| Crystal | Case | Functional | Remark | Initial-state Bader charge of Mo (no core hole) [e] | net Bader charge of the core-ionized molybdenum atom, core-hole charge included [e] |
|---|---|---|---|---|---|
| Mo(110), with half a layer of O in threefold hollows (2×1) | surface Mo atom (bonded to 2 O and 10 Mo, and to Cl of the adsorbate; 1.1 Å below the adsorbate-free surface's top heavy atom) beside reacted SiHCl3 (split into Cl2HSi (on O) and Cl (on Mo)), coverage 0.89 per nm² | r2SCAN on r2SCAN+rVV10 geometries | other products may be lower | 0.61 | 0.17 |